Q: What does rev-vdW-DF2 give for the reaction Al(N(CH3)2)2(dmap)* → Al(N(CH3)2)2* + dmap* on Al/Ni-terminated NiAl(110) (dmap: 1-dimethylamino-2-propoxide) (remark: this method puts whole depositions too far uphill)?
A: The reaction energy for separately adsorbed reactants and products is 0.47 eV.

Q: What does r²SCAN give for an O atom (bonded to 3 In; 3.18 Å from the defect) at an O vacancy (charge 0; the missing O was bonded to 1 In, 1 Ga and 1 Zn; nearest metals Zn at 1.4 Å, Ga at 1.7 Å, In at 1.9 Å, Zn at 2.8 Å and Zn at 3.4 Å) in low-density amorphous InGaZnO₄ (5.53 g/cm³) (remark: such values missed their lab check; a learned potential made the glass)?
A: The C_Q (e²qQ/h) of ¹⁷O is 4.05 MHz and the quadrupole asymmetry parameter η is 0.59.